Calculated properties

According to PBEsol, tetragonal Ca$_{3}$Cu$_{2}$O$_{4}$Cl$_{2}$ (I4/mmm, no. 139) (remark: doubtful) has a D(E) averaged from about 0.4 eV below to about 0.4 eV above E$_{F}$ of 0.148 states/eV per atom.

At the rVV10 level, orthorhombic ReMoSe$_{4}$ (Pmma, no. 51) (pressure: 2 GPa) shows a D(E) averaged from about 0.4 eV below to about 0.4 eV above E$_{F}$ of 0.406 states/eV per atom.

According to r2SCAN, RbTe2Se6 (R-3m) (at 2 GPa) has a D(E) averaged from about 0.4 eV below to about 0.4 eV above E$_{F}$ of 0.440 states/eV per atom.

According to PBEsol, trigonal Au$_{4}$Ag$_{5}$Sn$_{3}$ (P3m1, no. 156) (biaxial ε$_{∥}$ = +1.2%, (0001) plane) has a D(E) averaged from about 0.4 eV below to about 0.4 eV above E$_{F}$ of 0.239 states/eV per atom and an avg. in-plane stress (+ = tension) of 1.970 GPa.

According to PBE, orthorhombic Sb$_{3}$O$_{7}$F (Cmmm, no. 65) (+2% biaxial strain in (010), no Poisson relaxation) has a D(E) averaged from about 0.4 eV below to about 0.4 eV above E$_{F}$ of 0.115 states/eV per atom, a total energy per atom referenced to zero strain of 12.65 meV atom⁻¹ and an avg. in-plane stress (+ = tension) of 7.757 GPa.

At the r2SCAN level, TiWO4 (Pc) shows a D(E) averaged from about 0.4 eV below to about 0.4 eV above E$_{F}$ of 0.482 states/eV per atom.

According to PBE, C14 Laves phase NbFe$_{2}$ (P6$_{3}$/mmc, no. 194) (ferromagnetically ordered) has a D(E) averaged from about 0.4 eV below to about 0.4 eV above E$_{F}$ of 1.365 states/eV per atom, an electron spin polarization in an energy window around E$_{F}$ of -5.49 % and a maximum local spin moment of 1.399 μ_B.

At the r2SCAN level, monoclinic RuCoNi$_{2}$Si$_{8}$ (Cm, no. 8) (+3% strain along [100], no Poisson relaxation) shows a D(E) averaged from about 0.4 eV below to about 0.4 eV above E$_{F}$ of 0.271 states/eV per atom.

According to PBE, Ta3AlC2 (P63/mmc) (+1.2% biaxial strain in the (10-10) plane) has a D(E) averaged from about 0.4 eV below to about 0.4 eV above E$_{F}$ of 0.209 states/eV per atom, a total energy per atom referenced to zero strain of 5.310 meV atom⁻¹ and an avg. in-plane stress (+ = tension) of 5.323 GPa.

At the r2SCAN level, Ga2AsI (P3m1) (on the lattice of Ga2PI) (remark: doubtful) shows a D(E) averaged from about 0.4 eV below to about 0.4 eV above E$_{F}$ of 0.207 states/eV per atom.

According to optB88-vdW, hexagonal SbB$_{5}$N$_{6}$ (P$\bar{6}$m2, no. 187) has a D(E) averaged from about 0.4 eV below to about 0.4 eV above E$_{F}$ of 0.143 states/eV per atom.

According to PBE, PtNi3SnSi (P3m1) has a D(E) averaged from about 0.4 eV below to about 0.4 eV above E$_{F}$ of 0.524 states/eV per atom.